When the reaction Ru(EtCp)2 → C14H17Ru* + H* (by C-H scission; Ru(EtCp)2 = bis(ethylcyclopentadienyl)ruthenium) at a full inhibitor layer of chlorotrimethylsilane (bound by SiMe3Cl → SiC3H8Cl* + ½ H2; 1.9 per nm²) on Ru(0001) (clean surface) (1.57 nm² surface unit cell) is calculated with rev-vdW-DF2//r2SCAN+rVV10 (remark: not checked against measurements; other bonds change too; the inhibitors move aside, over an unknown barrier), the reaction energy with the products still adsorbed, referenced to the separated reactants is -1.51 eV.

When the reaction Mo(PhMe)* + O* → Mo(cyclo[C(CH2)CHCHCHCHCH])* + OH* on Mo(110) is calculated with RPBE//rev-vdW-DF2 (remark: this method puts whole depositions too far uphill), the Δ_rE for separately adsorbed species is 0.53 eV.